Simulation summary

crystal, symmetry, system, functional, result
BaNiSn3, I4mm, -, TPSS, density of states within about 0.2 eV of the Fermi level 0.375 states/eV per atom
MnNiPt6, #139, -, v2-sregTM, density of states within about 0.2 eV of the Fermi level 1.031 states/eV per atom; spin polarisation near the Fermi level 19.71 %; largest spin moment on one atom 3.617 μB
Zn2Hg3SeTe4, Immm, -, r²SCAN, density of states within about 0.2 eV of the Fermi level 0.427 states/eV per atom
ZrNbSiGe, Pmmm, +1% biaxial strain in the (100) plane, PBEsol, "density of states within about 0.2 eV of the Fermi level 0.568 states/eV per atom; mean Fermi velocity 5.337 10⁵ m/s; energy relative to the unstrained cell 1.755 meV/atom; mean in-plane stress, positive in tension 1.764 GPa"
V8CrRe, #12, -, SG4, density of states within about 0.2 eV of the Fermi level 1.289 states/eV per atom
PdTi, #221, at a pressure of 16 GPa, HSE06, density of states within about 0.2 eV of the Fermi level 0.854 states/eV per atom; mean Fermi velocity 5.838 10⁵ m/s
fluorite-type NiSi2, -, -, r²SCAN, density of states within about 0.2 eV of the Fermi level 0.274 states/eV per atom; mean Fermi velocity 6.757 10⁵ m/s; shear modulus (Hill average) 58.90 GPa; Young's modulus (Hill average) 157.6 GPa; elastic constant C11 205.2 GPa; elastic constant C12 140.9 GPa
FePdNi, Amm2, -, PBEsol, density of states within about 0.2 eV of the Fermi level 0.812 states/eV per atom; spin polarisation near the Fermi level -68.65 %; largest spin moment on one atom 2.895 μB
Fe4CoSi2, #166, in the Fe4CoGe2 lattice, r²SCAN, density of states within about 0.2 eV of the Fermi level 0.611 states/eV per atom; spin polarisation near the Fermi level -20.57 %; largest spin moment on one atom 2.615 μB
Ag3In2, #164, -, AM05, density of states within about 0.2 eV of the Fermi level 0.260 states/eV per atom
LaIn2, P6/mmm, -, r²SCAN, density of states within about 0.2 eV of the Fermi level 0.545 states/eV per atom; mean Fermi velocity 5.368 10⁵ m/s
RePd5Si, #123, -, r²SCAN, density of states within about 0.2 eV of the Fermi level 0.537 states/eV per atom; spin polarisation near the Fermi level 63.81 %; largest spin moment on one atom 2.452 μB